Calculated properties

Formula	Symmetry	Case	Theory	Remark	Result
bare, unpassivated (10-10) AlN	-	reacted F2 (split into 2 × F (on Al)), at a coverage of 1.08/nm²	r2SCAN on r2SCAN+rVV10 geometries	other products may be lower	shift of the vacuum level by the adsorbate (relative to the adsorbate-free surface) 0.79 eV
oxygen vacancy in amorphous gallium–zinc oxide (Ga:Zn atomic ratio 1:5)	-	-	HSE06 + transition-state theory with r2SCAN prefactors	a learned potential made the glass; not checked against measurements	standard deviation over samples of the activation energy of the defect's diffusivity (charge +2, 100 to 400 °C) 0.14 eV
P-doped silica glass (PSG, atomic P/Si = 1/8, Si32P4O74 supercell)	-	reaction Si-O + H2S → Si-SH + H-O of one molecule with one Si-O bond, at the TS for cleavage of one typical Si–O bond (length 1.62 Å, Si–O–Si angle 148°, Si center bound to 4 O, departing O to 2 Si)	r2SCAN+rVV10	the glass is a bond-switching model	imaginary wavenumber with the rest of the glass held still 454 cm-1; distance from the attacked Si to the leaving O 1.89 Å; distance from the attacked Si to the molecule's S 2.36 Å; distance from the molecule's S to the transferred H 1.72 Å; distance from the leaving O to the transferred H 1.14 Å
V_N near the SiO2/Al0.25Ga0.75N interface on the polar faces of Al0.25Ga0.75N	-	Al0.25Ga0.75N side of interface 2, the N-face (000-1) of Al0.25Ga0.75N facing SiO2, 5.8 Å in, 2 Al and 2 Ga neighbours	HSE06 hybrid DFT	one site in one model; this method missed its lab check	isotropic Ga-69 hyperfine coupling of the atom with the most spin (charge state +2) 179.4 MHz
reaction AlH(N(CH3)3)* → AlH* + N(CH3)3* on Al-terminated D023-ZrAl3(110)	-	-	r2SCAN+rVV10//rev-vdW-DF2	the same calculation in rev-vdW-DF2 missed its lab check	activation barrier from the adsorbed reactant 0.79 eV
the reaction SiH4* + F* → SiH3* + HF* on Ru(0001) precovered with 11.8 F per nm²	-	1.02 nm² cell	RPBE//rev-vdW-DF2	not checked against measurements; an adsorbed state may be short-lived	reaction energy (each species adsorbed separately) -1.24 eV
Ag/Mg(0001) (single adatom, B step, triangular microfacet)	-	-	transition-state theory on r2SCAN+rVV10	this method missed its lab check on barriers; the adatom is metastable, as it's lower once it enters or rearranges the surface; only a scale, as the barrier is under 3 kT	rate per path of hopping on the terrace (25 °C) 3.5e+11 s⁻¹; rate per path of hopping on the terrace (100 °C) 4.6e+11 s⁻¹; rate per path of hopping on the terrace (250 °C) 6.2e+11 s⁻¹; rate per path of hopping on the terrace (400 °C) 7.3e+11 s⁻¹
W on the Hf site with a neighbouring S vacancy in a free-standing 1T-HfS2 monolayer	-	-	r2SCAN+rVV10+SOC	such values missed their lab check	transition level above valence band (+2/+1) 0.42 eV; transition level below conduction band (+2/+1) 1.15 eV; transition level relative to the vacuum level (+2/+1) -6.23 eV; transition level above valence band (+1/0) 1.24 eV; transition level below conduction band (+1/0) 0.33 eV; transition level relative to the vacuum level (+1/0) -5.40 eV
Ti2AlC	No. 194	V_C–N complex, N coordinated by 6 Ti, vacancy formation energy included, N referenced to N2 gas and removed C to elemental C	PBEsol on rescaled r2SCAN geometries	not checked against measurements	solution energy (without zero-point energy) -2.32 eV; solution energy (with zero-point energy from r2SCAN) -2.29 eV
Zr–O bond-breaking reaction with two HF in aqueous etching of ZrO2, modeled by the Zr(OH)3-OZr(OH)3 cluster	-	reactants plus 3 explicit H2O, preformed etchant complex conc. 1 M, incoming group attaches to the metal first	LC-ωPBE-D3(BJ)/SMD//B3LYP-D4	this method missed its lab check; includes the metal's uptake of water; the metal may hold too few waters; forms with a further bridge, which can be much lower, were left out	Gibbs energy of the first transition state relative to the separated reactants (Zr-F forms, 25 °C) -64.2 kJ/mol; Gibbs energy of the second intermediate relative to the separated reactants (with the bond whole and a new group other than water on the metal, 25 °C) -136.8 kJ/mol; Gibbs energy of the third transition state relative to the separated reactants (Zr-F forms, 25 °C) -98.3 kJ/mol; Gibbs energy of the third intermediate relative to the separated reactants (with the bond whole and a new group other than water on the metal, 25 °C) -179.9 kJ/mol
HfN	Fm-3m	V migration by the vacancy mechanism, on Hf's site, paired with a vacancy of Hf	RPBE on r2SCAN geometries	the same calculation in r2SCAN missed its lab check	activation energy of diffusion at a fixed vacancy concentration 3.39 eV
a-In–Ga–Zn–O with cation ratio In:Ga:Zn = 10:1:1	-	O atom (bonded to 4 In; 2.61 Å from the defect) at interstitial H (charge +1; as a hydroxyl; nearest metals In at 2.5 Å, In at 2.6 Å, In at 2.6 Å, In at 2.8 Å and In at 3.1 Å)	HSE06 on r2SCAN geometries	such values missed their lab check; a learned potential made the glass; includes a lasting rearrangement of the glass	quadrupole coupling C_Q of ¹⁷O -3.68 MHz
amorphous Al2O3 on amorphous InGaZnO4	-	Ga atom (bonded to 4 O at 1.87 to 1.92 Å; 3.3 Å from the defect's centre; 0.5 Å into the amorphous InGaZnO4 from the interface) at a Ga vacancy with added 2 H (charge +1; 2.0 Å into the amorphous InGaZnO4 from the interface) in a stack	r2SCAN ΔSCF on HSE06 geometries	atoms' shifts narrowly missed their lab check; one small model of the interface; includes a wider rearrangement of the stack	core-level Ga 2p binding-energy shift (relative to the same atom without the defect) -0.09 eV
amorphous In-Ga-Zn oxide (In:Ga:Zn = 3:2:1)	-	O atom (bonded to 3 In; 3.18 Å from the defect) at an O vacancy (charge +2; the missing O was bonded to 3 In and 1 Ga; nearest metals In at 2.3 Å, In at 2.4 Å, Ga at 2.4 Å, In at 2.5 Å and Ga at 3.7 Å)	HSE06 on r2SCAN geometries	such values missed their lab check; a learned potential made the glass	quadrupole coupling C_Q of ¹⁷O 5.14 MHz
the gas-phase ligand exchange Sn(C2H5)Cl3 + Zn(C2H5)2 → Sn(C2H5)2Cl2 + Zn(C2H5)Cl	-	-	PW6B95-D3(BJ)//ωB97X-D3(BJ)	not checked against measurements	reaction enthalpy at 298 K -80.3 kJ/mol
cubic Sc2O3	No. 206	N_{O} center, spin-polarized, total moment 1 μB at charge state +4 and 2 μB at charge state +3, not the lowest-energy structure but a metastable one at charge state +4	DD-r2SCAN	may be a broken-symmetry spin state; one charge is never the lowest (negative U); an unsure charge correction; the host itself traps this carrier about as well	transition level above valence band (+4/+3) 0.51 eV; transition level below conduction band (+4/+3) 6.20 eV
the aqueous cleavage of the Ga-N bond of GaCl2(H2O)-NHGa(OH)2(H2O) (a cluster model of GaN) by acid hydrolysis with H3O⁺	-	3 further explicit waters, etchant at 1 mol/L, hydrolysis	ωB97M-V/SMD//B3LYP-D4	this method missed its lab check; the metal has fewer neighbors than in many solids, so may react far more easily than its film; the metal may hold too few waters; ωB97M-V's barriers on metals are below measured ones; forms with a further bridge, which can be much lower, were left out	Gibbs energy barrier at 25 °C (largest rise from the reactants or any minimum reached first) 71.2 kJ/mol; log10 of the Eyring rate per bond in s⁻¹ (25 °C, 1 mol/L of etchant) 0.3
Si0.5Ge0.5(100)-(2×1) surface, each dimer atom capped by one F	-	etch step (*Ge)(*Si)SiF2 + F2(g) → (*Si)SiF3 + *GeF (F2 breaking the Si-Ge back bond; once the site has reacted with 1 F2), Si site, starting bond distances to F/F/Si/Ge = 1.59/1.59/2.34/2.38 Å, 1.22 nm² cell	RPBE//r2SCAN+rVV10	not checked against measurements; one random arrangement of the alloy	adsorption energy before reaction (negative if bound) 0.20 eV
Ti2N	No. 136	anti-rutile-type structure, in tension along [100], other stresses relaxed	DFT (PBEsol)	the same calculation in r2SCAN missed its lab check	ideal tensile strength (first peak of the true stress) 30.8 GPa
gallium vacancy near the heterointerface of pseudomorphic Al0.5Ga0.5N grown on GaN(0001)	-	6.2 Å into the GaN from interface 1 (Ga-face (0001) GaN against Al0.5Ga0.5N), site bonded to 4 N	HSE06 hybrid DFT	one site in one model; shallow levels aren't counted; the defect moves or rebonds away from this site	stable charge with the Fermi level at the VBM of GaN 4 e; stable charge with the Fermi level at the CBM of GaN -3 e
Si	Fd-3m	interstitial V at the Lomer edge dislocation, Burgers vector 1/2⟨110⟩, line along ⟨110⟩, glide plane (001), core structure: 5/7 ring, one defect per 15.4 Å of line	dielectric-dependent r2SCAN hybrid on r2SCAN geometries	the same calculation in r2SCAN missed its lab check; may be much too strong, as the cell's other dislocations add to the shear; the clean core has a lower form, which was corrected for; the crystal between the cell's cores is strongly sheared	binding energy to the dislocation (positive if they attract, Fermi level at mid-gap, charge 0 at the core and +1 in the bulk) 0.39 eV
free-standing rutile (P42/mnm) TiO2(001) slab with 10 cation layers	-	2×2, N-substituted faces, 2 × (2 N in place of 3 O) on each side per 84 Å² cell	r2SCAN+rVV10	not checked against measurements	mean cation Bader charge in cation layer 1 (counted from the face with the higher vacuum level) 2.08 e; mean cation Bader charge in cation layer 2 (counted from the face with the higher vacuum level) 2.21 e; mean cation Bader charge in cation layer 3 (counted from the face with the higher vacuum level) 2.36 e; mean cation Bader charge in cation layer 4 (counted from the face with the higher vacuum level) 2.35 e; mean cation Bader charge in cation layer 5 (counted from the face with the higher vacuum level) 2.37 e; mean cation Bader charge in cation layer 6 (counted from the face with the higher vacuum level) 2.36 e
β-Si3N4(0001) with 6.0 Si-H and 6.0 NH per nm²	-	etch step (*N)2(*NH)SiH + HCl(g) → (*N)2(*NH)SiCl + H2(g) (HCl replacing H), 1.50 nm² cell	transition-state theory on HSE06-D3(BJ)//r2SCAN+rVV10 with a ωB97M-V cluster correction	r2SCAN+rVV10 missed its lab check on barriers	log10 of the rate of crossing the barrier in s⁻¹ (from the gas at 1 Torr, per free site, 25 °C) -19.6; log10 of the rate of crossing the barrier in s⁻¹ (from the gas at 1 Torr, per free site, 250 °C) -10.0; log10 of the rate of crossing the barrier in s⁻¹ (from the gas at 1 Torr, per free site, 600 °C) -4.8; log10 of the rate constant of crossing the barrier in s⁻¹ (from the adsorbed state, 25 °C) -14.1; log10 of the rate constant of crossing the barrier in s⁻¹ (from the adsorbed state, 250 °C) -2.8; log10 of the rate constant of crossing the barrier in s⁻¹ (from the adsorbed state, 600 °C) 3.3
gaseous Mo(N(CH3)2)3(NH2NH)	-	-	ωB97X-D3(BJ)	-	dipole moment 2.14 D